Computed values

Calculations on CH2CCH(ads) → CHCCH(ads) + H(ads) on Al-terminated RuAl(100) with rev-vdW-DF2 (remark: not checked against measurements) yield a reaction energy (each species adsorbed separately) of 0.60 eV.
Calculations on the gas-phase reaction S(NEt2)2 → S(NHEt)(NEt2) + C2H4 with ωB97M(2)//PBE0-D3(BJ) (remark: not checked against measurements) yield an activation enthalpy at 298 K (one step) of 280.5 kJ/mol.
With HSE06, we obtain for strontium- and zirconium-codoped wurtzite AlN, with 12.5% and 12.5% of cation sites occupied, respectively (zero external stress, random alloy modelled by one Al36Sr6Zr6N48 SQS) (remark: the same calculation in r2SCAN+rVV10 missed its lab check) an electromechanical coupling kt² of 6.3 %.
Calculations on a Si dangling bond (backed by two N and one O) near the interface of Si4O5N2 on Si(001) (4.1 Å into the amorphous Si4O5N2 from interface 1, total charge 0, reaction: Si-H + H′2 → Si-H′ + HH′) with r2SCAN + harmonic transition-state theory (remark: one path at one site in one model; only H's modes are counted; no tunnelling; not checked against measurements) yield a kinetic isotope effect on the forward rate, hydrogen over deuterium (at 125 °C) of 1.8, a kinetic isotope effect on the forward rate, hydrogen over deuterium (at 400 °C) of 1.9, a kinetic isotope effect on the reverse rate, hydrogen over deuterium (at 125 °C) of 1.7 and a kinetic isotope effect on the reverse rate, hydrogen over deuterium (at 400 °C) of 1.9.
Calculations on substitutional C on the Si site near the SiO2/4H-SiC(1-100) interface (1.1 Å into the 4H-SiC from interface 1, at a site bonded to 3 C + 1 O) with HSE06 (remark: one site in one model; includes a wider rearrangement of the stack; its rebonding leaves an atom further out short of a bond; this method missed its lab check) yield a transition level above valence band of 4H-SiC (+2/0) of 0.00 eV, a transition level below conduction band of 4H-SiC (+2/0) of 3.13 eV, a transition level above valence band of amorphous SiO2 (+2/0) of 2.15 eV and a transition level below conduction band of amorphous SiO2 (+2/0) of 5.32 eV.
Calculations on a Si dangling bond (backed by three Si, a centre of the Pb family) near the interface of SiO2/Si(111) interface (Si side of interface 1, d = 1.1 Å) with HSE06 (remark: one site in one model) yield a net spin moment (charge state 0) of 1 μB, a length of the Si atom's shortest bond, to Si (charge state 0) of 2.326 Å, an intrinsic atomic orbital (IAO) charge of the Si atom (charge state 0) of 0.00 e and a largest Hirshfeld spin of one atom, on Si (charge state 0) of 0.57 μB.
Calculations on the etch step (*Si)(*SiH)2SiH + NH3(g) → (*SiH)2SiH(NH2) + *SiH (NH3 breaking the Si-Si back bond) on Si(110):H (1 H per top Si) (supercell cross-section 1.25 nm²) with transition-state theory on HSE06-D3(BJ)//r2SCAN+rVV10 (remark: r2SCAN+rVV10 missed its lab check on barriers) yield a log10 of the rate of crossing the barrier in s⁻¹ (from the gas at 1 Torr, per free site, 25 °C) of -14.7, a log10 of the rate of crossing the barrier in s⁻¹ (from the gas at 1 Torr, per free site, 250 °C) of -7.4, a log10 of the rate of crossing the barrier in s⁻¹ (from the gas at 1 Torr, per free site, 600 °C) of -3.4 and a log10 of the rate constant of crossing the barrier in s⁻¹ (from the adsorbed state, 25 °C) of -9.1.
Calculations on SiH2Cl2 adsorbed on Si-terminated C54-TiSi2(111) precovered with 3.7 N(CH3)2 per nm² (1.36 nm² cell) with rev-vdW-DF2 (remark: an adsorbed state may be short-lived; it may split as it lands) yield a net Bader charge on the adsorbate of -0.01 e, a work function change on adsorption of 0.21 eV and a highest harmonic wavenumber of the adsorbate of 2217 cm-1.
Calculations on the reaction HCl(g) → HCl(surface, split or whole) on rearranged form of amorphous InGaZnO4 with OH, after adsorbing 1.7 HCl per nm² (1.16 nm² cell) with RPBE//r2SCAN+rVV10 (remark: not checked against measurements; a rebuilt layer, which a real surface needn't reach; one patch of a glass that a learned potential made) yield a mean reaction energy (from zero up to this coverage) of -1.24 eV and a mean reaction energy (from 0.9 per nm² up to this coverage) of -1.13 eV.
Calculations on a F–P defect pair (F_i–P_Si) in alpha-quartz SiO2 (P3221, no. 154) (charge +1, spin 1/2, about C1 symmetry, nucleus: O with 2 Si at 1.60 to 1.61 Å, 2.58 Å from the atom with the most spin) with r2SCAN on HSE06 geometries (remark: HSE06, which gave the structure, may spread the hole too far) yield a quadrupole coupling eQVzz/h of ¹⁷O of -4.98 MHz and a net spin on the atom (in its Voronoi cell) of 0.037 electrons.
Calculations on wurtzite MgO (stress-free, space group P63/mmc) with r2SCAN+rVV10 (remark: not checked against measurements; the wurtzite cell's phonons weren't tested) yield a mean bond length of Mg of 2.032 Å and an effective coordination number of Mg of 4.9.
With r2SCAN-D4//ωB97X-D3(BJ), we obtain for dissociative electron ionisation of an isolated BClI2 molecule into BClI⁺, atomic iodine and 2 outgoing electrons (remark: not checked against measurements) a thermochemical threshold energy at 0 K of 10.39 eV.
With B2GP-PLYP-D3(BJ)//ωB97X-D3(BJ), we obtain for the gas-phase dissociative ionization e⁻ + Si(NHtBu) → Si⁺ + NHtBu + 2 e⁻ (remark: not checked against measurements) a thermochemical threshold energy at 0 K of 12.18 eV.
Calculations on an O atom (neighbours Ga at 1.82 Å (which has 4 O), Ga at 1.85 Å (4 O), In at 2.07 Å (5 O); 2.33 Å from the defect) at an O vacancy (charge +2; the missing O was bonded to 2 In, 1 Ga and 1 Zn; nearest metals Ga at 2.0 Å, In at 2.1 Å, In at 2.5 Å, Zn at 2.6 Å and Zn at 3.2 Å) in amorphous In-Ga-Zn oxide (In:Ga:Zn = 4:2:3) with r2SCAN (remark: not checked against measurements; a learned potential made the glass; without the cell's charged background, about 0.2 eV higher per unit of positive charge; with the core hole its sign may differ) yield an initial-state O 1s binding-energy shift (relative to its element's mean in the defect-free film) of 0.22 eV and an initial-state O 1s binding-energy shift (relative to the same atom without the defect) of 0.62 eV.
Calculations on an O atom (bonded to 2 Ga and 2 Zn; 3.19 Å from the defect) at an O vacancy (charge 0; the missing O was bonded to 1 In, 1 Ga and 2 Zn; nearest metals Ga at 1.6 Å, Zn at 1.7 Å, In at 2.4 Å, Zn at 2.6 Å and Zn at 3.3 Å) in amorphous multicomponent oxide with In, Ga and Zn cations in a mole ratio of 1:1:4 with r2SCAN (remark: not checked against measurements; a learned potential made the glass; with the core hole its sign may differ) yield an initial-state O 1s binding-energy shift (relative to its element's mean in the defect-free film) of 0.81 eV and an initial-state O 1s binding-energy shift (relative to the same atom without the defect) of -0.16 eV.
Calculations on an O atom (neighbours Zn at 1.87 Å (which has 3 O), Zn at 1.93 Å (3 O), Zn at 2.00 Å (4 O); 3.11 Å from the defect) at an O vacancy (charge +1; the missing O was bonded to 4 Zn; nearest metals Zn at 1.9 Å, Zn at 1.9 Å, Zn at 2.0 Å, Zn at 2.1 Å and Zn at 3.5 Å) in amorphous In-Zn oxide (In:Zn = 1:5) with r2SCAN (remark: a learned potential made the glass; it may ionize in a larger cell; this form is never the stable one in HSE06) yield a net s spin on the atom (in its PAW sphere) of 0.006 electrons and a net p spin on the atom (in its PAW sphere) of 0.052 electrons.
With HSE06 on r2SCAN+rVV10 geometries, we obtain for perovskite-type BaTiO3 in which tin replaces 2 of the titanium atoms in 8 formula units (SQS, no configurational averaging, zero stress, space group: Cm) (remark: not checked against measurements) a calculated band gap of 4.1 eV.
Calculations on the reaction Si-O + H2O → Si-OH + H-O of one molecule with one Si-O bond in borophosphosilicate glass (BPSG) with 3 B and 2 P atoms per 14 Si atoms (Si28B6P4O75 cell) (one site picked for a low TS, d(Si–O) = 1.62 Å, CN(attacked Si) = 4 O, CN(leaving O) = 2 Si, θ(Si–O–Si) = 144°, pre-reactive complex) with r2SCAN+rVV10 (remark: the glass is a bond-switching model) yield a distance from the attacked Si to the leaving O of 1.62 Å, a distance from the attacked Si to the molecule's O of 3.73 Å, a distance from the molecule's O to the transferred H of 0.97 Å and a distance from the leaving O to the transferred H of 3.44 Å.
Calculations on an interstitial Cl atom in Ag (Fm-3m, no. 225) with RPBE + defect scattering theory yield a residual resistivity in the dilute limit of 7.03 μΩ cm per at.%.
With ωB97M-V//ωB97X-D3(BJ), we obtain for OH⁻ formation from gaseous H2O by electron-induced ion-pair dissociation with loss of H⁺ (remark: not checked against measurements) a thermochemical threshold energy at 0 K of 16.74 eV.
Calculations on a single gold atom on the (0001) face of titanium with transition-state theory on PBEsol (remark: the same calculation in r2SCAN+rVV10 missed its lab check on barriers; the program warned about an electronic state; only a scale, as the barrier is under 3 kT) yield a rate per path of hopping in the easiest direction (250 °C) of 1.4e+11 s⁻¹ and a rate per path of hopping in the easiest direction (400 °C) of 2.4e+11 s⁻¹.
Calculations on an O atom (bonded to O, and to Si of the surface; one of 2 alike) of intact adsorbed O3 on (100)-oriented Si0.5Ge0.5 in the 2×1 dimer reconstruction with one chemisorbed H at every dimer atom (adsorbed at a surface density of 0.82 × 10¹⁴ per cm²) with r2SCAN ΔSCF on r2SCAN+rVV10 geometries (remark: not checked against measurements; one random arrangement of the alloy; at best metastable, as a reacted form is lower; a bond of the surface opens; less sure, as electrons probably drifted into a level that the hole pulls down) yield a core-level O 1s binding-energy shift (relative to O bonded to O in gaseous O3) of -4.78 eV and a final-state (screening) part of the O 1s shift (relative to O bonded to O in gaseous O3) of -3.10 eV.
Calculations on Er incorporated on the Ga sublattice in β-Ga2O3 (C2/m, no. 12) (4i lattice site, nearest-neighbour shell of 6 O atoms, mean separation 2.00 Å) with r2SCAN yield a Bader charge of the Er atom (defect charge 0) of 2.20 e.
With HSE06-D3(BJ)//r2SCAN+rVV10, we obtain for the reaction SiH4(g) → SiH3* + H* (dissociative adsorption; SiH3 goes to the C atom and H to the Si atom) at an atom of a step's edge and a top atom bonded to it (bare C and bare Si) on otherwise H-covered 4H-SiC(0001) with bilayer steps (2.62 nm² cell) (remark: r2SCAN+rVV10 missed its lab check on barriers) an activation barrier (from the adsorbed state) of 0.09 eV, a transition-state energy (relative to the separated reactants) of -0.47 eV and a reverse barrier of 2.41 eV.